First-principles data

With HSE, we obtain for Se on Si's site next to a vacancy of Si in diamond cubic Si (Fd-3m) (charge 0, spin 1, about C3v symmetry) (remark: the ground state is unsure) a total net spin on selenium atoms of 0.02 electrons and a total net spin on silicon atoms of 1.98 electrons.